DFT results

At the r²SCAN+D4 level, ordered Al0.25In0.75Sb (No. 221) (remark: doubtful: it includes the strain energy of another functional's geometry) shows an E_mix (ref. InSb and AlSb, both Fm-3m) of 25.87 meV per atom.